- the reaction Ta(NH)F5* + H* → Ta(NH)F4* + HF* on N-terminated ε-TaN(10-11): harmonic transition-state theory on optB88-vdW//rev-vdW-DF2 (remark: the same calculation in rev-vdW-DF2 missed its lab check on barriers; freeing the products takes more than this barrier; the barrier may be far too high, as the path may not begin at the reactant's lowest pose; only an estimate, as no saddle converged; a reactant or product has no intact minimum) log10 of the forward reaction rate per site in s⁻¹ at unit coverages and 200 °C -2.9, log10 of the forward reaction rate per site in s⁻¹ at unit coverages and 300 °C -0.2, log10 of the forward reaction rate per site in s⁻¹ at unit coverages and 400 °C 1.7
- amorphous In-Ga-Zn oxide (In:Ga:Zn = 1:2:1), O atom (neighbours Ga at 2.00 Å (which has 5 O), Zn at 2.09 Å (4 O), Ga at 2.10 Å (5 O), In at 2.10 Å (5 O)), defect-free, quenched sample 1, 1 eV broadening, energy scale calibrated to ZnO's measured peak: r2SCAN with half a core hole (remark: not checked against measurements; a learned potential made the glass) cross section at the 1st of 2 maxima in the O K-edge NEXAFS spectrum 1.11 Mb, absolute height of the 2nd of 2 peaks in the oxygen K-edge absorption spectrum 1.13 Mb
- a-HfO$_{2}$ (6.7 OH/nm²), reaction Hf(NEtMe)4 → HfC12H32N4(H)* (in which the surface's O-H bond parts, with what it took from the surface in brackets; Hf(NEtMe)4 = tetrakis(ethylmethylamido)hafnium) at a full inhibitor layer of aniline (bound by aniline + OH* → C6H6N* + H2O; 4.2 per nm²), less one molecule per cell,, 1.19 nm² of surface per supercell: r2SCAN+rVV10 (remark: one patch of a glass that a learned potential made) q$_{Bader}$ of the reacting O atom at the transition state -1.31 e, q$_{Bader}$ of the reacting H atom at the transition state 0.58 e, q$_{Bader}$ of the reacting Hf atom at the transition state 2.40 e, q$_{Bader}$ of the reacting N atom at the transition state -1.22 e
- Al$_{5}$W (P6$_{3}$22, hexagonal), W substituting for Al and paired with an Al self-interstitial, lowest-energy configuration found: PBEsol + dilute-defect thermodynamics (remark: not checked against measurements) Arrhenius formation energy at 300 °C at exact stoichiometry 5.80 eV, apparent activation energy of defect formation at 300 °C for a 0.2 at.% Al excess 7.03 eV, apparent activation energy of defect formation at 300 °C for a 0.2 at.% W excess 4.51 eV
- the Σ3 (33-1)/(1 1 13)[1-10] asymmetric tilt grain boundary in diamond-cubic Si: HSE06 (remark: not checked against measurements; may not be converged) interfacial work of separation 2.69 J m-2
- amorphous InGaZnO4 of low density (4.75 g/cm³), Zn atom (bonded to 4 O; 2.46 Å from the defect) at interstitial H (charge -1; as a hydroxyl; nearest metals Ga at 2.4 Å, Zn at 2.5 Å, In at 2.5 Å, Zn at 3.0 Å and In at 3.0 Å): r2SCAN (remark: not checked against measurements; a learned potential made the glass; it may ionize in a larger cell; metals trap two of the electrons, and in HSE06 such forms are almost never as stable as charge +1; without the cell's charged background, about 0.2 eV higher per unit of positive charge; with the core hole its sign may differ) ΔE$_{B}$(Zn 1s, initial state) with respect to the pristine-film Zn average 0.12 eV, initial-state Zn 1s core-level binding energy shift relative to the same atom in the defect-free structure 0.32 eV
- gas-phase reaction LaMe3 + H2O → LaMe2(OH) + CH4: ωB97M-V//PBE0-D3(BJ) (remark: not checked against measurements; the reactants first form a complex; the barrier from the reactants' complex may be much higher) apparent enthalpy barrier of the single step at 298 K, relative to infinitely separated reactants -79.3 kJ/mol, one-step free-energy barrier at T = 298 K and p = 1 bar, measured from the isolated reactants -37 kJ/mol, one-step free-energy barrier at T = 500 K and p = 1 bar, measured from the isolated reactants -8 kJ/mol, one-step free-energy barrier at T = 700 K and p = 1 bar, measured from the isolated reactants 21 kJ/mol
- gas-phase dissociative electron attachment e⁻ + SeMe(CF3) → Se(CF3) + CH3⁻: r2SCAN-D4//ωB97X-D3(BJ) (remark: not checked against measurements) thermochemical threshold E$_{th}$(0 K) 2.77 eV
- gaseous ZnCl2(NH3): PBE0-D3(BJ) r(Zn-Cl) between the central atom and the ligand 2.128 angstrom, r(Zn-N) between the central atom and the ligand 2.110 angstrom, IAO atomic charge at the Zn center 1.37 e, Bader charge of the central Zn atom 1.14 e
- surface reaction Al(CH$_{3}$)BrCl* → Al(CH$_{3}$)Br* + Cl* on the Al-terminated γ-TiAl(110) surface: RPBE//rev-vdW-DF2 (remark: this method puts whole depositions too far uphill) reaction energy relative to isolated adsorbed species, without coadsorbate interactions 0.13 eV
- NTa2 (P-31m, trigonal), gold substitutional on nitrogen, lowest-energy inequivalent site, rich limits bounded by the elemental phases or spontaneous vacancy formation, competing compounds not considered: optB86b-vdW on r2SCAN geometries (remark: not checked against measurements) solution energy of Au under Ta-rich conditions, relative to bulk Au 5.78 eV, solution energy of Au under N-rich conditions, relative to bulk Au 8.88 eV
- amorphous SiO$_{2}$ with a surface OH density of 4.1 nm⁻², band of the antisymmetric C-H stretch of CH3 bonded to Si (6 modes per cell) at the reacting site after the step O-H* + SiMe3(OEt) → O-SiMe3* + EtOH, computational cell 1.5 nm² in area: r2SCAN+rVV10 (remark: one small patch, and a learned potential made the glass; the product may have lower forms) ⟨d⟩ of the stretching bonds 1.094 angstrom, Cartesian force constant of the bonded pair projected onto the bond axis 30.1 eV/Å²
- a-Ga$_{2}$O$_{3}$, O atom (neighbours Ga at 1.88 Å (which has 5 O), Ga at 1.91 Å (5 O), Ga at 1.99 Å (5 O)), no defects, quench #1: r2SCAN ΔSCF (remark: not checked against measurements; a learned potential made the glass) oxygen 1s core-level binding energy minus its mean value in the film without defects -0.89 eV
- gas-phase reaction LaCp2(NiPr2) → LaCp2 + NiPr2: a collision-limit estimate on r2SCAN-D4//PBE0-D3(BJ) (remark: not checked against measurements) upper-bound log10 k(p→∞) at 200 °C, with k in s⁻¹ -16.1, upper-bound log10 k(p→∞) at 300 °C, with k in s⁻¹ -9.8, upper-bound log10 k(p→∞) at 400 °C, with k in s⁻¹ -5.4
- gaseous SnH2F2, name: difluorodihydridotin: binary-encounter-Bethe (BEB) theory on Hartree-Fock orbitals with an ωB97M-V threshold (remark: not checked against measurements) total ionisation cross section σ$_{ion}$ for 200 eV electrons 4.86 Å², total ionisation cross section σ$_{ion}$ for 500 eV electrons 3.06 Å², total ionisation cross section σ$_{ion}$ for 1000 eV electrons 1.91 Å²
- bare Cu(111) surface, inhibitor layer of methanethiol (bound by MeSH → CH3S* + ½ H2), 1.48 nm² supercell, coverage of 0.7 molecules/nm²: r2SCAN+rVV10 mean S–Cu bond distance between adsorbate and surface 2.40 angstrom, mean Bader charge of the largest adsorbed fragment of a molecule -0.35 e, change in the cell's dipole moment from the uninhibited surface (positive if its positive end points outward) 0.26 e Å
- interstitial H near the interface of Si3N4 on Si(001), 0.5 Å into the Si from interface 1, bonded to 1 N at charge +1, bonded to 2 Si at charge -1: HISS (remark: one site in one model; a metastable level in HSE06; the H stays a proton, with its electrons on the stack's own atoms; the same calculation in HSE06 missed its lab check) energy of the 0/-1 charge transition level above the valence-band maximum of silicon 1.11 eV
- second intermediate in the aqueous cleavage of the Si-N bond of Si(OH)F2-NHSiH3 (a cluster model of silicon nitride) by F⁻, 3 further explicit waters, etchant at 1 mol/L, associative path; at this point: adduct: B3LYP-D4/C-PCM Si–N distance to the leaving group 1.977 angstrom
- rutile GeO$_{2}$ (P4$_{2}$/mnm, tetragonal), $\mathrm{V_{Ge}}$–$\mathrm{F_{O}}$, lowest formation energy configuration for each q: r2SCAN (remark: not checked against measurements) lowest principal elastic dipole moment at charge -3 and E$_{F}$ = E$_{v}$ (positive sign: defect expands the lattice) 4.8 eV, middle eigenvalue of the elastic dipole tensor, charge state -3, E$_{F}$ at the valence band maximum (positive for lattice expansion) 13.1 eV, largest elastic dipole eigenvalue at charge -3, Fermi energy at the valence-band maximum (positive if the lattice expands) 13.2 eV
- bare TiN(100), reaction Si(nBu)(OH)3 → C4H11O3Si* + H* (by O-H scission, with the H going to the surface's N; Si(nBu)(OH)3 = butyltrihydroxysilane), 1.16 nm² cell: r2SCAN+rVV10 q$_{Bader}$ of the reacting Ti atom at the transition state 1.89 e, q$_{Bader}$ of the reacting N atom at the transition state -1.79 e, q$_{Bader}$ of the reacting O atom at the transition state -1.52 e, q$_{Bader}$ of the reacting H atom at the transition state 0.56 e
- Y$_{3}$Os$_{8}$B$_{6}$ (Fmmm, orthorhombic), r2SCAN-relaxed structure, a < b < c: PBEsol + Boltzmann transport with a constant relaxation time (remark: the same calculation in r2SCAN missed its lab check on Hall coefficients for a constant mean free path) initial slope dρ_H/dB of the ordinary Hall resistivity for B ∥ a at 295 K (negative if electron-like) 4.27 ×10⁻¹⁰ m³/C, ordinary Hall effect (OHE) coefficient in a weak b-axis magnetic field at 295 K (negative for electrons) 6.73 ×10⁻¹⁰ m³/C, initial slope dρ_H/dB of the ordinary Hall resistivity at 295 K for B ∥ c (negative if electron-like) -1.99 ×10⁻¹⁰ m³/C, ordinary Hall coefficient R$_{0}$ in the weak-field limit at 295 K, averaged over directions (negative for electron-like carriers) 3.00 ×10⁻¹⁰ m³/C
- free-standing (10-11) film of 8 cation layers cut from hexagonal (P-3m1) La2O3, clean slab, indexed to a 3.9 × 3.9 × 6.1 Å bulk cell: r2SCAN+rVV10 (remark: not checked against measurements) effective coordination number (ECoN) of cation layer 1, counted from the surface (average of the two surfaces) 4.8, effective coordination number (ECoN) of cation layer 2, counted from the surface (average of the two surfaces) 6.4, effective coordination number (ECoN) of cation layer 3, counted from the surface (average of the two surfaces) 5.7, effective coordination number (ECoN) of cation layer 4, counted from the surface (average of the two surfaces) 6.0
- Co(CO)(NO)* dissociation into Co(CO)* and NO* on Co(0001): harmonic transition-state theory on r2SCAN+rVV10//rev-vdW-DF2 (remark: the same calculation in rev-vdW-DF2 missed its lab check on barriers; a ligand is bound by another atom than usual) log10 of the forward rate constant in s⁻¹ at 200 °C 9.5, log10 of the forward rate constant in s⁻¹ at 300 °C 10.2, log10 of the forward rate constant in s⁻¹ at 400 °C 10.7
- In(NH$_{3}$)$_{3}$(OH)(H$_{2}$O)$_{2}$²⁺ (aq), octahedral, S = 0: B3LYP-D4/C-PCM with no outer waters d(O–H) of the most positively charged hydrogen 0.972 angstrom, ZPE correction 460.2 kJ/mol, co-ordination number of the indium centre 6